Q: What does PBE give for Ta (space group Im-3m) (at 12 GPa)?
A: The density of states within about 0.2 eV of the Fermi energy is 1.275 states/eV per atom and the Fermi velocity averaged over the Fermi surface is 6.253 10⁵ m/s.

Q: What does r2SCAN give for AlGaSb₂ (space group P4̄m2) (-1.2% biaxial strain in the (001) plane)?
A: The out-of-plane strain normal to (001) is 1.080 %.

Q: What does SCAN give for zinc-blende LiI (space group F-43m)?
A: The energy relative to the rock-salt phase is -18.03 meV/atom.

Task: estimate the r2SCAN result for CsCl-type RuSi (space group Pm3̄m).
Answer: electrical resistivity at 300 K 4.7 μΩ cm

Q: What does PBEsol give for HgMgS₂ (space group P4̄m2) (-1% biaxial strain in the (001) plane)?
A: The speed of sound (longitudinal, polycrystalline) is 4.019 km/s, the transverse sound velocity vt of the polycrystalline aggregate is 1.788 km/s and the elastic Debye temperature θD is 208.9 K.

Q: What does r2SCAN give for K2SrC2O6 (space group R-3m)?
A: The density is 2.889 g/cc, the avg. NN distance rNN is 1.689 Å, the lattice parameter a is 5.471 Å, the c-axis length is 19.01 Å and the mean bond length between the Sr site and its 6 nearest neighbours is 2.469 Å.

Task: estimate the r2SCAN result for Li₂NaP (space group Fm3̄m).
Answer: volume 15.2 Å^3/atom

Task: estimate the PBEsol+D3(BJ) result for hexagonal Na₃P (+2% biaxial strain in the (0001) plane, other dimensions held).
Answer: calculated Eg (direct) 0.550 eV

Task: estimate the r2SCAN result for W₂NbTa (space group P4/mmm).
Answer: bulk resistivity × MFP, directional mean 6.448 10⁻¹⁶ Ω m², (ρλ)_ab 6.428 10⁻¹⁶ Ω m², c-axis resistivity scaling figure of merit (ρ0λ) 6.489 10⁻¹⁶ Ω m², Poisson's ratio (Voigt–Reuss–Hill average) 0.370, speed of sound (longitudinal, polycrystalline) 4.674 km/s and transverse sound velocity vt of the polycrystalline aggregate 2.120 km/s

Q: What does PBEsol give for A15 Nb₃Sb (-3.6% uniaxial strain along [001]) (remark: doubtful)?
A: The density of states within about 0.2 eV of the Fermi energy is 0.470 states/eV per atom.

Task: estimate the PBEsol result for LiTi₂ (space group P6₃/mmc).
Answer: net magnetic moment μ 0.39 Bohr magnetons per atom

In experiments on unstrained ZnO (zinc blende, F-43m), the band gap is 3.27 eV.
Task: estimate the HSE06@PBE result for B3 ZnO (+4.5% biaxial strain in the (111) plane, other dimensions held).
Answer: calculated Eg (direct) 2.149 eV

Q: What does PBEsol give for RhAl₂Cu₃O₆ (space group C2/m)?
A: The low-frequency dielectric constant is 10.2.

Experimentally, PbS (Fm-3m) has a band gap of 0.4 eV (298 K).
Task: estimate the GW (G₀W₀@PBE) result for galena (PbS) (space group Fm3̄m).
Answer: calculated band gap Eg 0.76 eV

Experimentally, Mg2GeO4 (spinel, Fd-3m) has an optical gap of 5.1 eV (film, spectroscopic ellipsometry).
Task: estimate the AM05 result for Mg2GeO4 (space group Fd-3m) (+2.25% biaxial strain in the (001) plane, other dimensions held).
Answer: calculated band gap Eg 2.84 eV

Task: estimate the LDA result for zinc-blende BeSe (at 20 GPa).
Answer: volume 13.9 Å^3/atom